Computed values

At the HSE06 level, In1 S3 in #5 shows a mean atomic volume of 29 Å³ per atom.
At the r2SCAN+rVV10 level, YAl2AsSe6 in Pm shows a mean atomic volume of 26 Å³ per atom.
According to r2SCAN, monoclinic Er₄Al₂O₉ has a mean atomic volume of 13 Å³ per atom.
At the PBEsol level, Au1 Mg2 Sn2 in #115 shows a mean atomic volume of 24 Å³ per atom.